tantalum mononitride [P-62m], ε-phase structure, in shear on (01-10) along [0001], other stresses relaxed | DFT (r2SCAN) (remark: past the first instability in r2SCAN) | minimum Ta–N distance at maximum stress among atoms that are neighbors in the unstrained crystal: 2.01 Å | length of the longest original Ta–N bond at the stress maximum: 2.53 Å